Computed values

Compound & Case & Method & Remark & Arrhenius activation energy Ea,des for desorption of the intact molecule, T = 250 °C [eV] & log10 of the molecular desorption rate constant in s⁻¹ at 150 °C & log10 of the molecular desorption rate constant in s⁻¹ at 250 °C & log10 of the molecular desorption rate constant in s⁻¹ at 350 °C & log10 of the molecular desorption rate constant in s⁻¹ at 450 °C \\
\hline
SiOCH, modeled as methylated amorphous SiO₂ with 2.8 Si-CH₃ and 1.4 OH per nm² & benzenethiol adsorbed, 1.45 nm² cell & transition-state theory on rev-vdW-DF2//r2SCAN+rVV10 & not checked against measurements; one patch of a glass that a learned potential made; the slab may have a lower form & 0.66 & 9.1 & 10.6 & 11.6 & 12.3 \\